Q: What does DFT-HSE06 give for orthorhombic HoGaO3 [Pnma, #62] (remark: 4f levels left out)?
A: The calculated bandgap energy is 5.8 eV.

Task: estimate the DFT-r2SCAN result for rhombohedral Ba3ZnO4 [R-3c, #167].
Answer: calculated bandgap energy 2.5 eV

Task: estimate the DFT-HSE06 result for hexagonal scandium oxysulphide [P63/mmc, #194].
Answer: calculated bandgap energy 3.2 eV

Task: estimate the DFT-HSE06 result for half-Heusler ZrCoSb.
Answer: calculated bandgap energy 1.6 eV